We ran PET-OMAD-S (machine-learned potential) on MgZr2Pt (P4mm) and found that its VRH shear modulus G is 44.46 GPa, its Young's modulus E in the Hill approximation is 114.9 GPa, its elastic tensor component C11 is 153.2 GPa, its elastic tensor component C12 is 84.61 GPa, its elastic tensor component C13 is 75.07 GPa and its elastic tensor component C33 is 93.12 GPa.
We ran PET-OMat-S (machine-learned potential) on Y7Ni2Te2 (Imm2) and found that its VRH shear modulus G is 30.05 GPa, its Young's modulus E in the Hill approximation is 76.99 GPa, its Poisson's ratio (Hill) is 0.281, its polycrystalline P-wave velocity is 4.169 km/s, its transverse sound velocity vt of the polycrystalline aggregate is 2.301 km/s and its ΘD (elastic) is 256.2 K.
We ran SevenNet-l3i5 (machine-learned potential) on HfRuFeGa (F-43m) and found that its VRH shear modulus G is 32.12 GPa, its Young's modulus E in the Hill approximation is 89.68 GPa, its elastic tensor component C11 is 168.7 GPa, its elastic tensor component C12 is 131.5 GPa, its elastic tensor component C44 is 46.34 GPa and its Poisson's ratio (Hill) is 0.396.
When CuCoS2 (R-3m) is calculated with MACE-MPA-0 (machine-learned potential), the VRH shear modulus G is 34.02 GPa, the Young's modulus E in the Hill approximation is 89.52 GPa, the elastic tensor component C11 is 101.7 GPa, the elastic tensor component C12 is 38.08 GPa, the elastic tensor component C13 is 61.30 GPa and the elastic tensor component C33 is 306.2 GPa.